First-principles data

Cs2TiCl4Br2 in No. 12, on the lattice of Cs2HfCl4Br2 | r²SCAN (remark: without LO-TO splitting) | highest optical phonon frequency at Γ: 319 cm^-1
CoNiGe4 in No. 166 | MACE-MPA-0 (machine-learned potential) (remark: without LO-TO splitting) | highest optical phonon frequency at Γ: 212 cm^-1
HP-Bi2O3, +1.6% biaxial strain in the (0001) plane, other dimensions held | r²SCAN (remark: without LO-TO splitting) | highest optical phonon frequency at Γ: 563 cm^-1
SnSi2CGe2 in No. 44 | PBEsol (remark: without LO-TO splitting) | highest optical phonon frequency at Γ: 523 cm^-1